Computed values

Within r²SCAN, tetragonal CrNbPt2 (No. 123) is found to have a permittivity at 633 nm (ε1) of 11 and a permittivity at 633 nm (ε2) of 30.

orthorhombic MoW5 (No. 65) was studied in r²SCAN, where its permittivity at 633 nm (ε1) equals 6.4 and its permittivity at 633 nm (ε2) equals 27.

orthorhombic Cu3Sc2 (No. 43) was studied in r²SCAN, where its permittivity at 633 nm (ε1) equals -11 and its permittivity at 633 nm (ε2) equals 12.

tetragonal In2Pd9Sc (No. 123) was studied in r²SCAN, where its permittivity at 633 nm (ε1) equals 4.6 and its permittivity at 633 nm (ε2) equals 28.

Within r²SCAN, tetragonal AlMg5Pd4 (No. 123) is found to have a permittivity at 633 nm (ε1) of -14 and a permittivity at 633 nm (ε2) of 13.

Within r²SCAN, tetragonal FePd2 (No. 139) is found to have a permittivity at 633 nm (ε1) of -11 and a permittivity at 633 nm (ε2) of 23.

Sc2GaGe (Amm2) was studied in r²SCAN, where its permittivity at 633 nm (ε1) equals 7.3 and its permittivity at 633 nm (ε2) equals 12.

Within r²SCAN, LaCu6Zn6 (Immm) is found to have a permittivity at 633 nm (ε1) of -13 and a permittivity at 633 nm (ε2) of 16.

Within r²SCAN, Pd6CuSb (C2/m) is found to have a permittivity at 633 nm (ε1) of -9.3 and a permittivity at 633 nm (ε2) of 20.

Within r²SCAN, rock-salt tin monophosphide (No. 225) is found to have a permittivity at 633 nm (ε1) of 17 and a permittivity at 633 nm (ε2) of 38.

Within r²SCAN, SrMg2Au (Cmcm) is found to have a permittivity at 633 nm (ε1) of -6.5 and a permittivity at 633 nm (ε2) of 12.

Zn6InGa12 (R-3m) was studied in r²SCAN, where its permittivity at 633 nm (ε1) equals -44 and its permittivity at 633 nm (ε2) equals 22.

tetragonal CaFeGe2Ru (No. 119) was studied in r²SCAN, where its permittivity at 633 nm (ε1) equals 4.8 and its permittivity at 633 nm (ε2) equals 18.

orthorhombic Bi2In8Zn (No. 71) was studied in r²SCAN, where its permittivity at 633 nm (ε1) equals -33 and its permittivity at 633 nm (ε2) equals 24.

Within r²SCAN, SrMg5Cu2 (Immm) is found to have a permittivity at 633 nm (ε1) of -16 and a permittivity at 633 nm (ε2) of 12.

Sc2ZnIn (Fm-3m) was studied in r²SCAN, where its permittivity at 633 nm (ε1) equals 0.12 and its permittivity at 633 nm (ε2) equals 22.

Within r2SCAN+U, rhombohedral B2FeO6Pb (No. 148) is found to have a permittivity at 633 nm (ε1) of 6.1 and a permittivity at 633 nm (ε2) of 6.0.

BaRu2Ge2 (Fddd) was studied in r²SCAN, where its permittivity at 633 nm (ε1) equals 9.3 and its permittivity at 633 nm (ε2) equals 16.

Within r²SCAN, tetragonal GaNY2Zr (No. 123) is found to have a permittivity at 633 nm (ε1) of 5.6 and a permittivity at 633 nm (ε2) of 23.

Ti4Mn3Ga (P4/mmm) was studied in r²SCAN, where its permittivity at 633 nm (ε1) equals 10 and its permittivity at 633 nm (ε2) equals 27.

Within r²SCAN, RhPdP (P4/nmm) is found to have a permittivity at 633 nm (ε1) of 4.9 and a permittivity at 633 nm (ε2) of 21.

cubic Ru9Sb8Zn7 (No. 225) was studied in r²SCAN, where its permittivity at 633 nm (ε1) equals 12 and its permittivity at 633 nm (ε2) equals 11.

Fe2CrAl (P4mm) was studied in r²SCAN, where its permittivity at 633 nm (ε1) equals 2.6 and its permittivity at 633 nm (ε2) equals 24.

tetragonal NNb2Zr (No. 129) was studied in r²SCAN, where its permittivity at 633 nm (ε1) equals -8.7 and its permittivity at 633 nm (ε2) equals 19.